Computed values

Crystal; Space group; Case; Functional; Result; measured
Hg2WO4; C2/c; -; an independent-particle absorption spectrum (r2SCAN, shifted to HSE06's gap); "calculated optical absorption edge minus bandgap 0.24 eV; 589 nm birefringence 0.637; RI at 589 nm 2.41"; -
Cd17Ge2Te17; Pmm2; gap: HSE06, wavelength: 589, thickness: 500; an independent-particle absorption spectrum (r2SCAN+rVV10, shifted to HSE06's gap); "calculated optical absorption edge minus bandgap 0.18 eV; RI at 589 nm 3.17; 589 nm birefringence 0.206"; -
SiO2; C2/m; gap: HSE06, wavelength: 589, thickness: 500; an independent-particle absorption spectrum (r2SCAN, shifted to HSE06's gap); "calculated optical absorption edge minus bandgap 0.61 eV; RI at 589 nm 1.56; 589 nm birefringence 0.078"; "SiO2 (amorphous, fused silica glass): refractive index 1.458 (at 589 nm); SiO2 (quartz, P3121): size of the birefringence 0.009 (amethyst quartz)"
Fe5O6; P21; gap: own, wavelength: 589, thickness: 30; r2SCAN+U; "calculated optical absorption edge minus bandgap 0.03 eV; RI at 589 nm 2.34; 589 nm birefringence 0.588"; -